DFT results

W substituting for Sc at the coincidence interface of Al3Sc(111) with Ru(0001), one solute atom per 0.87 nm², matched at 3:13 surface cells, rotated by 16.1°, Ru strained by 2.7% and 2.7% by DFT-r2SCAN (remark: not checked against measurements; an idealized interface, with no sites tried inside the Ru; the conductor would break within itself first) → ΔE_seg (substitutional in bulk Al3Sc → Ru fracture surface, negative means binding) 1.81 eV